{"compound": "short-circuited Mo(110)/Hf0.5Zr0.5O2(001)/Mo(110) capacitor with a polar Pca2_1 film", "system": "8 cation planes thick, ordered alloy, bcc Mo strained to fit the film, abrupt single-domain model, polarization counted from cubic fluorite, with Nb in place of the metal of the electrode's first plane at its top interface, polarized toward the top interface, at the interface that the polarization points toward", "method": "r²SCAN+rVV10", "remark": "not checked against measurements; the film reconstructed here", "number of contacts from film Hf to electrode Nb, normalized by interface area [per nm²]": 13.9, "minimum d(Hf–Nb) across the interface (film Hf, electrode Nb) [angstrom]": 2.92, "average length of interfacial contacts between Hf atoms of the film and Nb atoms of the electrode [angstrom]": 3.31}